Computed values

According to DFT-r2SCAN, MgY4Rh5 (#123) has an electronic DOS in a window of about ±0.4 eV centered on the Fermi energy of 0.405 states/eV per atom. At the DFT-r2SCAN level, TiCo3 (#166) (remark: doubtful) shows an electronic DOS in a window of about ±0.4 eV centered on the Fermi energy of 0.872 states/eV per atom, a spin polarization around the Fermi energy of -75.08 % and a maximum atom-resolved spin moment of 1.463 μ_B. At the DFT-PBEsol level, MnCo7 (#123) shows an electronic DOS in a window of about ±0.4 eV centered on the Fermi energy of 1.494 states/eV per atom, a spin polarization around the Fermi energy of -12.22 % and a maximum atom-resolved spin moment of 1.703 μ_B. At the r2SCAN+rVV10 level, a neutral missing Cu atom (6-fold site) in Cu2ZnO4 (#160) (supercell size: 28 atoms) shows an electronic DOS in a window of about ±0.4 eV centered on the Fermi energy of 0.706 states/eV per atom. According to DFT-HSE06, Pd replacing Sn in fluorite-type PtSn2 (1/16 substitution) has an electronic DOS in a window of about ±0.4 eV centered on the Fermi energy of 0.298 states/eV per atom. According to DFT-PBEsol, Au substituting for Pd in BaPd2Al3 (Cmcm) (1 in 8) has an electronic DOS in a window of about ±0.4 eV centered on the Fermi energy of 0.421 states/eV per atom. According to vdW-DF3-opt2, SrY2S3 (#164) has an electronic DOS in a window of about ±0.4 eV centered on the Fermi energy of 0.322 states/eV per atom. According to DFT-r2SCAN, TaVGe (#74) has an electronic DOS in a window of about ±0.4 eV centered on the Fermi energy of 0.667 states/eV per atom, a Voigt–Reuss–Hill shear modulus of 96.13 GPa, a modulus of elasticity (Hill average) of 249.0 GPa, a Poisson's ratio (Voigt–Reuss–Hill average) of 0.295, an aggregate compressional wave velocity VP of 5.424 km/s and an isotropic aggregate VS of 2.924 km/s. At the DFT-HSE06 level, a neutral Ba antisite on the Mg site (14-fold site) in ordered Ba0.75Sr0.25Mg (#123) (supercell size: 32 atoms) shows an electronic DOS in a window of about ±0.4 eV centered on the Fermi energy of 0.848 states/eV per atom. At the BEEF-vdW level, a neutral missing N atom in W2MoN3 (#5) (supercell size: 36 atoms) shows an electronic DOS in a window of about ±0.4 eV centered on the Fermi energy of 0.502 states/eV per atom. At the DFT-PBEsol level, Ti2Co3Ir (Pmn21) shows an electronic DOS in a window of about ±0.4 eV centered on the Fermi energy of 0.982 states/eV per atom. According to mTASK, Pb replacing Al in 211 MAX phase Ta2AlC (1/8 substitution) has an electronic DOS in a window of about ±0.4 eV centered on the Fermi energy of 0.296 states/eV per atom. At the DFT-PBEsol level, Zn replacing Fe in Heusler FeCo2Ge (1/8 substitution) shows an electronic DOS in a window of about ±0.4 eV centered on the Fermi energy of 0.975 states/eV per atom, a spin polarization around the Fermi energy of -60.73 %, a total magnetic moment per cell of 39.78 μ_B and a maximum atom-resolved spin moment of 2.847 μ_B. At the DFT-HSE06 level, Ag replacing Cu in Zr3NiCu2Al3 (#157) (1/6 substitution) shows an electronic DOS in a window of about ±0.4 eV centered on the Fermi energy of 0.378 states/eV per atom. According to r2SCAN+rVV10, Co replacing Cu in CuO (#131) (1/16 substitution) has an electronic DOS in a window of about ±0.4 eV centered on the Fermi energy of 0.289 states/eV per atom, a spin polarization around the Fermi energy of -6.64 %, a total magnetic moment per cell of 1.24 μ_B and a maximum atom-resolved spin moment of 1.374 μ_B. According to DFT-PBEsol, Cl replacing Se in ordered In0.5Al0.5Se (#140) (1/16 substitution) has an electronic DOS in a window of about ±0.4 eV centered on the Fermi energy of 0.054 states/eV per atom. At the DFT (LDA) level, a neutral missing Cs atom in CsMnAs (#129) (supercell size: 24 atoms) (remark: doubtful: this method may have relaxed the cell to another structure than the given one) shows an electronic DOS in a window of about ±0.4 eV centered on the Fermi energy of 0.637 states/eV per atom. According to SOGGA11, Cd replacing In in Sc3In2Te6 (#12) (1/6 substitution) has an electronic DOS in a window of about ±0.4 eV centered on the Fermi energy of 0.232 states/eV per atom. According to r2SCAN+SOC, Nb substituting for Hf (next to 3 S and 3 Se) in Hf4S4SeTe3 (P3m1) (1 in 12) has an electronic DOS in a window of about ±0.4 eV centered on the Fermi energy of 0.327 states/eV per atom. According to r2SCAN+SOC, Cu replacing Rh in VRh2Ga (#123) (1/16 substitution) has an electronic DOS in a window of about ±0.4 eV centered on the Fermi energy of 0.614 states/eV per atom. According to rev-vdW-DF2, ordered Hf0.25Zr0.25Ti0.5Si2 (#6) has an electronic DOS in a window of about ±0.4 eV centered on the Fermi energy of 0.282 states/eV per atom. According to mBEEF, Zr3Nb2Sn3 (#193) has an electronic DOS in a window of about ±0.4 eV centered on the Fermi energy of 0.649 states/eV per atom. At the DFT-r2SCAN level, S substituting for Se in NpOSe (P4/nmm) (1 in 8) (remark: doubtful) shows an electronic DOS in a window of about ±0.4 eV centered on the Fermi energy of 0.372 states/eV per atom and a spin polarization around the Fermi energy of 82.80 %. According to mBEEF, Ti4MnSe8 (#166) (remark: doubtful) has an electronic DOS in a window of about ±0.4 eV centered on the Fermi energy of 0.445 states/eV per atom and a spin polarization around the Fermi energy of 61.11 %.